Compound & Space group & System & Functional & Calculated E$_{gap}$ [eV] \\
\hline
ZrTaC & C2/m & (110) surface, 6.1 Å film & hybrid DFT (HSE06) & 0.00 \\